r2SCAN+D3(BJ) run on HfTeSe4 (C2/m), 2D sheet, thickness of 2 layers finished: ionization potential = 5.66 eV
DFT (r2SCAN) run on VN (I41md), Mn substituting for V, 1 in 18 finished: cell parameter a = 2.671 Å, c-axis length = 9.511 Å, average bond length at the dopant site (6 nearest neighbors) = 2.088 Å, relative change in volume per atom = 0.047 %
mBEEF run on ordered In0.5Al0.5S (Ima2), (010) surface plane, film thickness 4.5 Å finished: ionization potential = 5.73 eV
DFT (r2SCAN) run on Nb4Ba5O15 (P-3m1), Ir substituting for Nb (IrNb) (6-fold site), site fraction 1/4 finished: net magnetic moment of the simulation cell (spin only) = 2 μB, largest on-site spin moment = 0.912 μB
PET-OMat-S (machine-learned potential) run on Sn2Ni (Pnma) finished: E_form = -0.14 eV atom⁻¹
rev-vdW-DF2 run on Al5CoSc (P4/mmm), neutral Al-on-Sc antisite defect (AlSc), 28-atom supercell, referenced to the pure elements (remark: doubtful: it includes the strain energy of another functional's geometry) finished: formation enthalpy = 2.87 eV
PBEsol+SOC run on Al6C3N2 (R-3m), Mo substituting for Al (MoAl) (next to 3 C), site fraction 1/18 finished: net magnetic moment of the simulation cell (spin only) = 0.956 μB, largest on-site spin moment = 0.581 μB, largest orbital moment magnitude on any atom = 0.030 μB
r2SCAN+rVV10 run on GeAs2Te4 (R-3m), Cl substituting for Ge, 1 in 4 finished: calculated max. energy gap near EF = 0.300 eV, calculated HOMO-LUMO energy gap ΔEHL = 0.000 eV
DFT (PBEsol) run on UCs2I6 (P-3m1), (10-10) surface plane, film thickness 14.3 Å finished: largest on-site spin moment = 2.152 μB
DFT (PBEsol) run on Sn4AgIr3Ba2 (P-4m2) finished: electronic DOS in a window of about ±0.4 eV centered on the Fermi energy = 0.684 states/eV per atom
DFT (PBEsol) run on Pt2Sc3 (P-3m1), (10-10) surface plane, film thickness 3.9 Å finished: electronic DOS in a window of about ±0.2 eV centered on the Fermi energy = 1.247 states/eV per atom
DFT (LDA) run on MgZnSe2 (Cm), neutral Mg vacancy (site 2 of 4), 32-atom cell, from the pure elements (remark: doubtful: it includes the strain energy of another functional's geometry) finished: formation enthalpy = 5.04 eV
MEAM (force field) run on NiPd2 (I4/mmm), (100) surface plane, film thickness 5.4 Å finished: E_surf = 1.65 J m-2
DFT (PBEsol) run on Cd5S2SeTe2 (Cm), (010) surface plane, film thickness 4.3 Å finished: EA = 3.63 eV
PET-OMAD-S (machine-learned potential) run on In2ZnCaN2 (Imma) finished: volume = 16.5 Å3/atom
SCAN run on CaYB2O6 (R-3), Al substituting for B, 1 in 8 finished: electronic DOS in a window of about ±0.4 eV centered on the Fermi energy = 0.525 states/eV per atom
DFT (PBEsol) run on Zn2AuCaGe (I4mm), neutral missing Au atom (VAu), calculated in a cell of 25 atoms finished: electronic DOS in a window of about ±0.4 eV centered on the Fermi energy = 0.363 states/eV per atom
hybrid DFT (HSE06) run on BiLiF4 (I41/a), (101) surface plane, film thickness 4.8 Å finished: calculated minimum direct band gap = 6.582 eV
optPBE-vdW run on Sb4Te3 (R-3m), Mn substituting for Sb (MnSb) (site 4 of 4), doped with 12.5% manganese (remark: doubtful: the moment doesn't fit the electron count, so bands are partly filled on this k-mesh) finished: net magnetic moment of the simulation cell (spin only) = 4.389 μB, largest on-site spin moment = 3.948 μB
HSEsol+SOC run on Pt2Cu (I41/amd) finished: calculated electronic band gap = 0.00 eV
hybrid DFT (HSE06) run on In2NbHf5 (C2/m) finished: electronic DOS in a window of about ±0.4 eV centered on the Fermi energy = 0.596 states/eV per atom
hybrid DFT (HSE06) run on InYSe3 (R3c), (11-20) surface plane, film thickness 10.6 Å finished: calculated minimum direct band gap = 2.053 eV
DFT (PBEsol) run on AuTi4SbN2 (P-6m2), Pb substituting for Sb (PbSb), site fraction 1/4 finished: electronic DOS in a window of about ±0.4 eV centered on the Fermi energy = 0.700 states/eV per atom
MACE-MPA-0 (machine-learned potential) run on ZnZr5Sb3 (P63/mcm), neutral Zr-on-Zn antisite defect (ZrZn), 36-atom supercell, referenced to the pure elements finished: formation enthalpy = 2.44 eV